Computed values

crystal	system	method	remark	mean length of the Mg atom's bonds to the host (in the top atomic layer (a site that bears an adatom)) [Å]
clean InN(0001)-2×2 with In adatoms	neutral Mg atom on In's site, 1.30 nm² cell	r²SCAN+rVV10	includes a rearrangement of the surface; the polar slab has an unscreened field	2.03